Computed values

Within B3LYP, AlBiCu16Ge7S32Zn7 in Cm, monoclinic is found to have a computed band gap of 1.58 eV.

Co3NiY2 in R-3m, rhombohedral was studied in DFT-r2SCAN, where its cell volume per atom equals 15.5 Å^3/atom.

Within DFT-HSE06, CaAuH in Cmcm is found to have a computed band gap of 0.00 eV.

A (001)-oriented surface of Br8Cl6H8N2S20ThW6 in P-1, triclinic was studied in band alignment (HSE06, as a correction to r2SCAN+rVV10), where its height of the HSE06 conduction band edge above the water reduction level at pH 7 equals 1.75 eV, its depth of the valence band edge below the water oxidation level at pH 7 with the HSE06 hybrid functional equals 0.05 eV and its limiting overpotential available for splitting neutral water on the most stable crystal face at the HSE06 level equals 0.05 eV.

Co7Mo8O48PdSr16 in P-1, triclinic was studied in r2SCAN+U (remark: the magnetic order is undecided), where its net spin moment equals 0.11 μB/atom.

O4RbTi2 in P-1, triclinic was studied in DFT-r2SCAN, where its computed E_g^dir equals 0.39 eV.

A Sr vacancy in HfO6Sr2Zr in P2_1/c, monoclinic was studied in the study of a defect (r2SCAN, against HSE06's band edges, with one trapped carrier's self-interaction removed), where its formation energy of the defect with the Fermi level at mid-gap, under growth conditions that favour it equals 0.37 eV.

Within r2SCAN+rVV10, Ge4InKS4Se6 in C2, monoclinic is found to have a net spin moment of 0.00 μB/atom.

Within r2SCAN+U+rVV10, NiVTcO7 in R-3 is found to have a formation energy of -1.75 eV per atom.

NZnZr2 in C2/m, monoclinic was studied in DFT (LDA), where its net spin moment equals 0.00 μB/atom.

Within r2SCAN+rVV10, GeLi6Se8Si2Te2Zn in P2_1, monoclinic is found to have a formation energy of -0.89 eV per atom.

Within DFT-r2SCAN, a H interstitial defect in Be3Mo2Si in P4_332, cubic is found to have a H binding energy (one added atom) of -1.10 eV, an effective volume of one added hydrogen atom of 2.9 Å³ and a change in the cell's net magnetic moment due to a single hydrogen interstitial of 0.00 Bohr magnetons.

Within DFT-r2SCAN, a (100)-oriented surface of Be3Ga7Ir8Pt2 in P4mm, tetragonal is found to have a surface energy of 1.58 J/m².

AlO3Y in R-3c, rhombohedral was studied in DFT-r2SCAN (remark: without LO-TO splitting), where its highest optical phonon frequency at Γ equals 778 1/cm.

AlB4Mg2Na in P6_3/mmc, hexagonal (face: (0 0 1)) was studied in r2SCAN, with faces that a learned potential relaxed and DFT didn't, where its E_f (5 nm NP, from slabs relaxed by MLIP, not DFT) equals 0.051 eV per atom.

BaMg2Pt in Cmcm, orthorhombic was studied in r2SCAN+rVV10, where its shear modulus μ equals 22 GPa and its Young's modulus E equals 55 GPa.

A (0001)-oriented surface of ordered Cs0.25K0.75 in P6_3/mmc, hexagonal was studied in DFT-r2SCAN, where its workfunction equals 2.22 eV.

A (312)-oriented surface of Sb2Ti in I4/mcm, tetragonal was studied in r2SCAN+rVV10, where its workfunction equals 4.58 eV.

Fe2Pt in P4/mmm, tetragonal was studied in DFT-r2SCAN, where its formation energy equals -0.21 eV per atom.

Ge4Se14Y5 in P1, triclinic was studied in r2SCAN+rVV10, where its largest local moment equals 0.17 Bohr magnetons, its magnetisation μ_0M equals 0.00 T and its energy of the lowest non-ferromagnetic order relative to the ferromagnetic state equals -2 meV per magnetic atom.

Within DFT-r2SCAN, CuSbY in P-6m2, hexagonal is found to have a net spin moment of 0.00 μB/atom.

The (310) surface of LaW4B4 in P42/n was studied in DFT-r2SCAN, where its surface energy equals 2.20 J/m².

Within DFT-HSE06, Bi3F17Sr4 in R-3, rhombohedral is found to have a computed band gap of 6.42 eV.

AgBa4Bi2Cu in P4/mmm, tetragonal was studied in r2SCAN+rVV10, where its crystal density equals 6.58 g/cm^3, its decomposition energy (negative if stable) equals 130 meV/atom and its crystal binding energy relative to isolated atoms equals 3.34 eV per atom.

ThRu in Pm-3m was studied in DFT-r2SCAN, where its largest local moment equals 0.44 Bohr magnetons, its magnetisation μ_0M equals 0.00 T, its abs(P(E_F)) equals 0.00 % and its energy of the lowest non-ferromagnetic order relative to the ferromagnetic state equals -12.3 meV per magnetic atom.

AlCdGaP4Sn in I-4, tetragonal was studied in DFT-HSE06, where its computed E_g^dir equals 1.67 eV, its computed electronic band gap E_g with SOC included equals 1.64 eV, its crystal density equals 4.12 g/cm^3 and its decomposition energy (negative if stable) equals 19 meV/atom.

Within DFT-r2SCAN, MgO4Ta2 in Pnnm, orthorhombic is found to have a crystal density of 9.63 g/cm^3, a decomposition energy (negative if stable) of 48 meV/atom and a crystal binding energy relative to isolated atoms of 6.86 eV per atom.

Zr4Pt13Au3 in P-3m1 was studied in DFT-PBEsol, where its net spin moment equals 0.00 μB/atom.

Within DFT-r2SCAN, Ge3KSn2 in R-3m, rhombohedral is found to have a net spin moment of 0.00 μB/atom.

Within DFT-r2SCAN, BaLaPd2 in P2_1/m, monoclinic is found to have a cell volume per atom of 28.2 Å^3/atom.

Within r2SCAN+U, Mn3O8P2 in P2_1/c, monoclinic is found to have a crystal density of 3.67 g/cm^3 and a decomposition energy (negative if stable) of -23 meV/atom. Measurements on Mn3O8P2 (phase not stated) find a density of 3.798 g/cm³ (X-ray cell).

Within DFT-HSE06, AcAsSe4Sr4 in I4/mmm, tetragonal is found to have a computed band gap of 0.92 eV.